First-principles data

formula	symmetry	case	method	remark	result
orthorhombic SrLaAgSTe2	No. 63	-	HISS	-	computed energy band gap 1.81 eV
La8AsTe4S3	R-3m	Br substituting for S, 1 in 6	HSE06	-	substitution energy E_sub 1.85 eV
TiVSn	I4/mmm	(001) surface, 14.3 Å film	LDA	doubtful: it includes the strain energy of another functional's geometry	surface energy per unit area 1.01 J m⁻²
rhombohedral VCo2Ni	No. 166	(0001) slab, 6.0-Å-thick slab	r2SCAN	doubtful	DOS near E_F (about ±0.2 eV) 0.817 states/eV per atom; spin polarization near the Fermi level -73.14 %; maximum spin magnetic moment on a single atom 1.940 μ_B
BaPt4Si4	-	slab model of the (100) surface, about 13 Å thick, orientation given in the ordered crystal's axes, with palladium in place of the outermost platinum	PBEsol	-	workfunction 4.05 eV
TiPtNiZn	I-4m2	-	vdW-DF3-opt1	-	DOS near E_F (about ±0.4 eV) 0.689 states/eV per atom
hexagonal Sr2PdGa3	No. 187	(11-20) slab, 4.3-Å-thick slab	PBEsol	-	workfunction 3.25 eV
antifluorite Mg2Ge	No. 225	(110) slab, 11.2-Å-thick slab	HISS	-	electron affinity χ 3.47 eV
orthorhombic Au2Ag	No. 62	-	MACE-MPA-0 (machine-learned potential)	-	formation enthalpy -0.05 eV/atom
PdTeSe	P21/m	(010) surface, 9.8 Å film	HLE17	-	DOS near E_F (about ±0.2 eV) 0.390 states/eV per atom
Ta5W4Zn	P4/mmm	(101) surface, 9.5 Å film	PBEsol	-	surface energy per unit area 3.51 J m⁻²
La2Y3SbO8I2	I4mm	-	r2SCAN	-	computed energy band gap 2.26 eV
tetragonal CdZnSn2As4	No. 82	neutral vacant Zn site, relative to the pure elements, supercell of 40 atoms	r²SCAN+D3(BJ)	doubtful	E_f 2.31 eV
orthorhombic HfSnS4	No. 26	nanosheet, 3 ML	PET-OMAD-S+D3(BJ) (machine-learned potential)	-	cleavage energy 0.56 J m⁻²
LaYO3	R-3	-	LAK	-	V/N 16.5 Å3/atom
monoclinic PbBiO2F	No. 11	Sn-for-Pb substitution, 1-in-6 replacement	PBEsol	-	substitution energy E_sub -0.28 eV
orthorhombic Al2BAs3	No. 44	neutral vacant As site (next to 1 B), relative to the pure elements, supercell of 30 atoms	r2SCAN	-	E_f 3.69 eV
cubic Ti2MoAu	No. 225	-	HSE12s	-	DOS near E_F (about ±0.4 eV) 0.690 states/eV per atom
ilmenite-type ZnSnO3	-	Fe-for-Sn substitution, 1-in-8 replacement	r²SCAN+rVV10	-	net spin magnetization integrated over the cell 4 μ_B; maximum spin magnetic moment on a single atom 3.408 μ_B
Be3HgS4	P-43m	-	HSE06	-	volumetric mass density 4.372 g/cc; average distance from each atom to its closest neighbor 2.194 angstrom; lattice parameter a 5.132 angstrom; average distance between S and its 4 nearest neighbours 2.230 angstrom
hexagonal HfMn6Sn6	No. 191	(10-11) slab, 12.2-Å-thick slab	PBEsol	-	average distance from each atom to its closest neighbor 2.647 angstrom; height difference between the highest and lowest nuclei in the film 11.18 angstrom; minimum distance between any two atoms 2.503 angstrom
orthorhombic PdAu4SnAs2	No. 71	-	HSE06	doubtful: the cell and its end members may not have kept one structure	mixing enthalpy with respect to Immm Au5SnAs2 and Immm Pd5SnAs2 -5.273 meV atom⁻¹
tetragonal La4YGa5	No. 123	(101) slab, 14.4-Å-thick slab	HSE12s	-	computed energy band gap 0.00 eV
SrCu3Ge2	C2/m	(110) surface, 11.6 Å film	HSE06	-	workfunction 3.41 eV
triclinic Zr7As4	No. 2	Pb-for-As substitution (site 4 of 4), 1-in-16 replacement	r2SCAN	-	DOS near E_F (about ±0.4 eV) 0.641 states/eV per atom
InSiS3	C2/m	sheet, 1 layer	mTASK	-	harmonic mean of the directional hole effective masses 0.891 m_e
AlB2-type NbB2	P6/mmm	Pt substituting for Nb, 1 in 8	vdW-DF-C09	-	DOS near E_F (about ±0.4 eV) 0.310 states/eV per atom
MoPt9In2	P4/mmm	neutral Pt vacancy (site 2 of 4), 24-atom cell, from the pure elements	r2SCAN	-	E_f 0.71 eV
MgCdZnSe3	P63mc	(10-10) surface, 7.2 Å film	HSE06	-	surface energy per unit area 0.32 J m⁻²
SrCuBi	R3m	(11-20) surface, 6.9 Å film	HSE06	-	computed energy band gap 0.39 eV
Ta2Rh5Ni	Pbam	-	r2SCAN	-	DOS near E_F (about ±0.4 eV) 0.615 states/eV per atom
monoclinic TiPt2CuAl2	No. 10	(110) slab, 7.5-Å-thick slab	r2SCAN	-	average distance from each atom to its closest neighbor 2.468 angstrom; height difference between the highest and lowest nuclei in the film 5.822 angstrom; minimum distance between any two atoms 2.438 angstrom